Calculated properties

Crystal	Space group	Method	Remark	ΔH<sub>mix</sub> relative to LiSrIn<sub>3</sub>P<sub>4</sub> (P-43m) and LiSrAl<sub>3</sub>P<sub>4</sub> (P-43m) [meV/atom]
LiSrAlIn<sub>2</sub>P<sub>4</sub>	#111	PET-OMat-S (machine-learned potential)	doubtful: the cell and its end members may not have kept one structure	-12.92